Computed values

Formula, Symmetry, Method, "Calculated direct gap Eg,dir with spin-orbit coupling included [eV]"
Sr2SI2, "R-3m, rhombohedral", r2SCAN+rVV10, 3.52
ThTlLiSe3, "Cmcm, orthorhombic", r2SCAN+rVV10, 2.47
Pb2Se4H2, "P1, triclinic", r2SCAN+rVV10, 0.78
Cs2PbCe2Se6, C2/m, r2SCAN+rVV10, 0.86